Calculations on the reaction SiH2I2* → SiH2I* + I* on Si-terminated C54-TiSi2(111) precovered with 10.3 CH3 per nm² (1.36 nm² cell) with rev-vdW-DF2 (remark: the layer has a lower arrangement that the search missed; the surface itself rearranges; counts from the reactant's rearranged layer; may include a further rebuilding of the surface; the barrier may be too low, as DFT didn't follow the whole path) yield a stretched I-Si bond length in the TS geometry (bond breaking) of 3.61 angstrom, a ν_imag of the transition state (magnitude, slab frozen) of 48 cm⁻¹, a q_Bader(ads) at the TS of -0.59 e and a zero-point energy correction to the forward activation energy of -0.08 eV.